DFT results

| crystal | system | theory | remark | result |
|---|---|---|---|---|
| non-crystalline SiO2 carrying 4.1 Si-CH3 terminations per nm² of surface | C atom (in a molecule with no bond to the surface; bonded to 2 C and 2 Co) of intact adsorbed dicobalt hexacarbonyl tert-butylacetylene, coverage 0.69 per nm² | r²SCAN+rVV10 | one small patch, and a learned potential made the glass | d_min(C–C) 1.34 Å; longest C–C bond 1.50 Å; internuclear distance of the carbon-cobalt bond 1.97 Å; z − z(top heavy atom of the adsorbate-free surface) 2.2 Å |
| hydroxylated m-HfO2(-111) with terminal and bridging OH coverages of 2.3 and 2.3 nm⁻² | C atom (bonded to 3 C and Ru; one of 3 alike) of intact adsorbed (2,4-dimethylpentadienyl)(ethylcyclopentadienyl)ruthenium, coverage 0.76 per nm² | r²SCAN+rVV10 | - | d_min(C–C) 1.43 Å; longest C–C bond 1.50 Å; internuclear distance of the carbon-ruthenium bond 2.16 Å; z − z(top heavy atom of the adsorbate-free surface) 2.9 Å |
| (2×2)-O/Ru(0001) (0.25 ML, hcp hollow) | C atom (in C7H9Ru; bonded to 3 C and Ru) of the adsorbed product of the step Ru(EtCp)2 → Ru(EtCp)* + EtCp*, coverage 0.99 per nm² | r²SCAN+rVV10 | the product may have lower forms | d_min(C–C) 1.43 Å; longest C–C bond 1.50 Å; internuclear distance of the carbon-ruthenium bond 2.19 Å; z − z(top heavy atom of the adsorbate-free surface) 3.0 Å |